Computed values

Within r²SCAN, a Ga atom (bonded to 5 O; to 4 O without the defect; 3.92 Å from the defect) at an O vacancy (charge +2; the missing O was bonded to 1 In and 2 Ga; nearest metals In at 1.9 Å, Ga at 2.0 Å, Ga at 2.6 Å, Ga at 2.7 Å and In at 3.3 Å) in amorphous In-Ga-O with In:Ga = 1:5 (remark: not checked against measurements; a learned potential made the glass; includes a lasting rearrangement of the glass; without the cell's charged background, about 0.2 eV higher per unit of positive charge; with the core hole its sign may differ) is found to have a Ga 1s XPS binding energy shift (initial-state approximation) referenced to the mean of all Ga sites in the defect-free film of -0.05 eV and a Ga 1s binding energy shift in the initial-state approximation, relative to the same atom without the defect of -0.07 eV.